Computed values

cesium silver cobalt iodide (Cs2AgCoI6) (space group P-3m1) | r2SCAN | cell volume per atom: 40 Å3/atom
Co-Au compound Co8Au (space group I4/mmm) | HSE06 | magnetic moment: 1.7 Bohr magnetons per atom
Ag2 Be1 Si1 Te4 (space group I-4) | SevenNet-l3i5 (machine-learned potential) | cell volume per atom: 29 Å3/atom
Ge1 S1 Se1 (space group P21/c), 2D form, layer count 2 | HSE06+D3 | calculated bandgap energy: 3.1 eV
ordered CdS0.75Se0.25 (space group Pm), V_Cd⁰ defect (site 2 of 4), 32-atom supercell, referenced to the pure elements | PBEsol | formation energy E_f: 4.0 eV
Ir-Co compound Ir3Co (space group I4/mmm) | mBEEF | mean density of states in a window of roughly ±0.2 eV centred on E_F: 0.874 states/eV per atom | mean magnitude of the group velocity on the Fermi surface: 4.262 10⁵ m/s | DOS spin polarization near E_F: -1.78 % | highest spin moment of any atom: 1.985 μ_B
FePdNi4 (space group C2/m) | HSEsol | magnetic moment: 1.1 Bohr magnetons per atom
lithium rhenium bromide (Li2ReBr6) (space group P-31m), 2D form, thickness 1 layer | r2SCAN+rVV10 (remark: not the ground state) | calculated bandgap energy: 1.8 eV
In3GaP4 (space group R3m), Si substituting for P (site 4 of 8), 1 in 24 | LDA (remark: doubtful: it includes the strain energy of another functional's geometry) | substitutional energy: 1.7 eV
Ag-Au-In compound Ag2Au3In (space group C2) | r2SCAN | mean separation ⟨d⟩ between silver and its 12 closest neighbors: 2.946 Å | mean separation ⟨d⟩ between gold and its 12 closest neighbors: 2.945 Å
NbTi2TeSe5 (space group Cm) | SevenNet-0 (machine-learned potential) (remark: doubtful: it includes the strain energy of another functional's geometry) | ΔE_f: -1.0 eV per atom
vanadium tin platinum sulfide (VSnPtS6) (space group Cm), 2D form, thickness 1 layer | HSE06+D3(BJ) (remark: doubtful) | electron affinity: 6.1 eV
magnesium indium selenide (MgIn2Se4) (space group I-42m), (101) slab, 20.7 Å thin film | r2SCAN+SOC | electron affinity: 4.9 eV
tungsten cobalt nickel silicide (WCo4NiSi9) (space group R3m), V_Si⁰ defect (site 2 of 9), 45-atom supercell, referenced to the pure elements | PET-OMat-S (machine-learned potential) | formation energy E_f: 1.9 eV
strontium palladium platinum antimonide (Sr2PdPt3Sb4) (space group P-4m2), Sb_Sr⁰ defect, 30-atom supercell, referenced to the pure elements | HSE06 (remark: doubtful: it includes the strain energy of another functional's geometry) | formation energy E_f: 2.8 eV
Cd1 S5 Se3 Zn7 (space group P3m1), Sb_S defect (site 2 of 5), substitution level 1/15 | PBEsol (remark: doubtful: the moment doesn't fit the electron count, so bands are partly filled on this k-mesh) | total spin magnetic moment of the cell: 0.748 μ_B | highest spin moment of any atom: 0.170 μ_B